formula & system & method & remark & result \\
\hline
InGaZnO4 in a low-density amorphous state at 5.53 g/cm³ & In atom (with a share of the trapped electrons; neighbours O at 2.17, 2.22, 2.23 and 2.27 Å; nearest metal Ga at 2.73 Å; 1.53 Å from the defect) at an O vacancy (charge 0; the missing O was bonded to 2 In and 1 Ga; nearest metals In at 1.5 Å, Ga at 1.7 Å, In at 2.5 Å, Zn at 3.2 Å and In at 3.5 Å) & HSE06 on r2SCAN geometries & such values missed their lab check, which had only other elements; a learned potential made the glass & quadrupole coupling C_Q of ¹¹⁵In -174 MHz; field-gradient asymmetry η 0.48 \\
amorphous SiO2 with 4.1 OH per nm² & O atom (in C4H11O2Si; bonded to C and Si) of the adsorbed product of the step O-Si(nPr)(OMe)2* + H2O → O-Si(nPr)(OH)(OMe)* + MeOH (earlier: Si(nPr)(OMe)3 binds at O-H and loses OMe as MeOH), coverage 0.69 per nm² & r2SCAN ΔSCF on r2SCAN+rVV10 geometries & its lab check passed, but had no case like this; one small patch, and a learned potential made the glass; the surface is metastable, as it has a lower form; the product may have lower forms & core-level O 1s binding energy (from the vacuum level of the adsorbate-free surface, calibrated to one measured line) 537.80 eV; core-level O 1s binding-energy shift (relative to the substrate's own line) -0.40 eV; initial-state part of the O 1s shift (relative to the substrate's own line) -0.74 eV; final-state (screening) part of the O 1s shift (relative to the substrate's own line) 0.34 eV \\
splitting of surface-bound Si2H6 into 2 surface-bound SiH3 fragments on ruthenium(0001) with a pre-existing silicon coverage of 11.8 atoms per nm² & 1.02 nm² surface supercell & r2SCAN+rVV10//rev-vdW-DF2 & not checked against measurements; the surface itself rearranges; the layer rearranges into a lower form than its reference; the layer has a lower arrangement that the search missed & reaction energy (each species adsorbed separately) -2.00 eV \\